Computed values

We ran HSE06 hybrid DFT on C on P's site next to a vacancy of P in zinc-blende InP [F-43m] (charge +1, spin 1/2, about Cs symmetry, nucleus: In with 4 P at 2.55 to 2.60 Å, 8.4 Å from the atom with the most spin, mean of 2 alike) (remark: this charge is never the stable one; rough, as it's sensitive to the k-mesh; the isotropic part lacks core polarization) and found that its smallest-magnitude principal value of the ¹¹⁵In hyperfine tensor is 31.0 MHz, its indium-115 hyperfine tensor eigenvalue with the second-largest absolute value is 31.6 MHz and its A(¹¹⁵In) principal value (largest in magnitude) is 36.2 MHz.
When an In_Hf-In_Hf pair in baddeleyite-type hafnium dioxide (charge -1, spin 1/2, about C1 symmetry, nucleus: In with 7 O at 2.11 to 2.31 Å, part of the defect, 2.19 Å from the atom with the most spin, mean of 2 alike) is calculated with HSE06 hybrid DFT (remark: this charge is never the stable one; the isotropic part lacks core polarization), the smallest-magnitude principal value of the ¹¹⁵In hyperfine tensor is -68.2 MHz, the indium-115 hyperfine tensor eigenvalue with the second-largest absolute value is -69.0 MHz and the A(¹¹⁵In) principal value (largest in magnitude) is -72.6 MHz.
We ran HSE06 hybrid DFT on Tc on Ga's site in InGaZnO4 [P2/m] (Ga and Zn ordered in rows, charge 0, spin 2, about Cs symmetry, nucleus: In with 6 O at 2.15 to 2.29 Å, 3.77 Å from the atom with the most spin) (remark: the isotropic part lacks core polarization) and found that its smallest-magnitude principal value of the ¹¹⁵In hyperfine tensor is 9.11 MHz, its indium-115 hyperfine tensor eigenvalue with the second-largest absolute value is 9.12 MHz and its A(¹¹⁵In) principal value (largest in magnitude) is 11.3 MHz.
When an Al_In-Zn_In pair in bixbyite indium sesquioxide [Ia-3, no. 206] (charge 0, spin 1/2, on the In site with 6 O at a mean 2.18 Å and the In site with 6 O at a mean 2.19 Å, about C1 symmetry, nucleus: In with 6 O at 2.13 to 2.27 Å, 4.89 Å from the atom with the most spin) is calculated with HSE06 hybrid DFT (remark: a lower, rearranged state exists; the isotropic part lacks core polarization), the smallest-magnitude principal value of the ¹¹⁵In hyperfine tensor is -21.3 MHz, the indium-115 hyperfine tensor eigenvalue with the second-largest absolute value is -23.9 MHz and the A(¹¹⁵In) principal value (largest in magnitude) is -24.1 MHz.